We ran vdW-DF-cx on GeSiO4 in #43 and found that its electron effective mass is 0.57 electron masses.